DFT results

HSE06-D3(BJ)//r2SCAN+rVV10 with a ωB97M-V cluster correction run on otherwise H-terminated Si(110), reaction Al(CH3)3(g) → Al(CH3)2* + CH3* (dissociative adsorption) at two bonded surface atoms (bare Si and bare Si), surface cell area 1.25 nm² (remark: not checked against measurements) finished: adsorption energy before reaction, E(adsorbed) − E(separated) = -0.83 eV, reaction energy with the separated reactants as the zero of energy, to the product = -2.68 eV
rev-vdW-DF2//r2SCAN+rVV10 run on TMS-capped α-cristobalite SiO₂(101) (2.4 OTMS/nm², 2.4 OH/nm²), etch step (*O)Si(CH3)3 + FNO(g) → (*O)SiF(CH3)2 + CH3(NO)(g) (FNO replacing CH3), surface unit cell of 1.63 nm² (remark: not checked against measurements) finished: E_ads of the reactant prior to reaction (more negative = stronger binding) = -0.11 eV, reaction energy at infinite separation of both reactants and products = -1.74 eV, minimum ΔE_rxn over the sites sampled (separated reactants → separated products) = -2.02 eV
RPBE//r2SCAN+rVV10 run on otherwise H-covered 4H-SiC(0001), reaction H(g) + F* → HF(g) (abstraction by a radical) at a surface Si atom, a neighbouring Si bears H, 0.98 nm² cell (remark: not checked against measurements) finished: adsorption energy before reaction, E(adsorbed) − E(separated) = 0.06 eV, E_rxn (separated products vs. separated reactants) = 0.27 eV, energy change from separated reactants to products still adsorbed on the surface = 0.28 eV, E_des (product) = -0.01 eV
RPBE//r2SCAN+rVV10 run on otherwise clean GaAs(001)-β2(2×4), reaction H2(g) + Cl* → H* + HCl(g) (exchange with a surface group; the molecule's H atom bonds to the surface group's Cl atom, and the rest of the molecule stays on the surface) at a surface Ga atom at the trench's edge, a neighbouring As bears H, 2.55 nm² cell (remark: not checked against measurements) finished: adsorption energy before reaction, E(adsorbed) − E(separated) = 0.08 eV, E_rxn (separated products vs. separated reactants) = 0.91 eV, energy change from separated reactants to products still adsorbed on the surface = 0.84 eV, E_des (product) = 0.07 eV
r2SCAN+rVV10 run on β-Si3N4(0001) with 6.0 NH2 and 6.0 NH per nm², reaction N-TaCl4* + NH3 → N-TaCl3(NH2)* + HCl (co-reactant's ligand exchange; following N-H* + TaCl5 → N-TaCl4* + HCl; the grafted Ta is bonded to one N of the surface; one surface proton has also moved), 1.50 nm² cell (remark: not checked against measurements) finished: adsorption energy before reaction, E(adsorbed) − E(separated) = -0.92 eV, reaction energy for the lowest-energy site found, between separated reactants and separated products = 0.88 eV
HSE06-D3(BJ)//r2SCAN+rVV10 run on otherwise H-terminated Ge(110), reaction Si2H6(g) → SiH3* + SiH3* (dissociative adsorption) at two bonded surface atoms (bare Ge and bare Ge), surface cell area 1.36 nm² (remark: not checked against measurements) finished: adsorption energy before reaction, E(adsorbed) − E(separated) = -0.58 eV, reaction energy with the separated reactants as the zero of energy, to the product = -2.22 eV
ωB97M-V//r2SCAN+rVV10 run on Si₀.₅Ge₀.₅(100)-(2×1) surface, each dimer atom capped by one H, etch step (*Ge)(*GeH)(*Si)SiH + H2O2(g) → (*Ge)(*Si)SiH(OH) + *GeH(OH) (H2O2 breaking the Si-Ge dimer bond), initial bond lengths at one Si site: Si–H 1.49 Å, Si–Si 2.36 Å, Si–Ge 2.40 and 2.45 Å, cell area 1.22 nm² (remark: not checked against measurements; one random arrangement of the alloy) finished: E_ads of the reactant prior to reaction (more negative = stronger binding) = -0.27 eV, reaction energy with the separated reactants as the zero of energy = -4.74 eV
rev-vdW-DF2//r2SCAN+rVV10 run on fluorinated α-Al2O3(0001), with 15.3 F per nm², ligand transfer F* + NbCl5 → Cl* + NbFCl4, which hands Cl to a top Al atom (originally bonded to 3 O and 3 F), 1.37 nm² cell (remark: not checked against measurements) finished: E_ads of the reactant prior to reaction (more negative = stronger binding) = -0.30 eV, reaction energy from the separated reactants to the separated products, in the surface's lowest form found = 0.88 eV
RPBE//r2SCAN+rVV10 run on otherwise H-covered Si(001)-2×1, reaction Si2H6(g) → SiH3* + SiH3* (dissociative adsorption; SiH3 goes to the Si atom and SiH3 to the Ga atom) at the two atoms of one dimer (bare Si and bare Ga), 2.36 nm² cell (remark: not checked against measurements) finished: adsorption energy before reaction, E(adsorbed) − E(separated) = 0.12 eV, reaction energy with the separated reactants as the zero of energy, to the product = -0.78 eV
r2SCAN+rVV10 run on clean TiN(100) slab, etch step *NH + HF(g) → F (on 1 Ti) + *NH-H (HF splitting its H-F bond; once the site has reacted with 1 HF), surface unit cell of 1.16 nm² (remark: not checked against measurements) finished: E_ads of the reactant prior to reaction (more negative = stronger binding) = -1.23 eV, reaction energy with the separated reactants as the zero of energy = -0.59 eV
HSE06-D3(BJ)//r2SCAN+rVV10 run on fluorinated (110) facet of rutile-phase TiO₂ bearing 5.2 terminally bonded and 5.2 bridge-bonded fluorine atoms per nm², etch step *TiF2 + HCl(g) → *TiF2-Cl + H (on 1 O) (HCl splitting its H-Cl bond), initial-state bond distances from one Ti at the site: 1.86, 1.90, 1.90 and 2.02 Å to O, 1.97 and 1.97 Å to F, surface cell of 1.15 nm² (remark: not checked against measurements; sensitive to the slab's thickness; the surface is metastable, as it has a lower form) finished: E_ads of the reactant prior to reaction (more negative = stronger binding) = -0.25 eV
ωB97M-V//r2SCAN+rVV10 run on six-coordinate site of α-AlF₃(011̄2), ligand transfer F* + Hhfac → hfac* + HF, which hands hfac to a top Al atom (originally bonded to 6 F), surface unit cell of 1.92 nm² (remark: not checked against measurements) finished: E_ads of the reactant prior to reaction (more negative = stronger binding) = -1.78 eV, reaction energy at infinite separation of both reactants and products = -1.03 eV, reaction energy with products still adsorbed, relative to the separated reactants = -2.10 eV, reaction energy of the product desorption step = 1.07 eV, reaction energy from the separated reactants to the separated products, in the surface's lowest form found = -1.20 eV
RPBE//r2SCAN+rVV10 run on pristine (101̄0) facet of hexagonal wurtzite ZnO, etch step CHF3(g) → CHF2 (on 1 O) + F (on 2 Zn) (CHF3 breaking its C-F bond), 1.34 nm² supercell (remark: not checked against measurements) finished: E_ads = E(surface + reactant) − E(surface) − E(reactant) = 0.08 eV, product energy minus the sum of the isolated reactant energies = -0.35 eV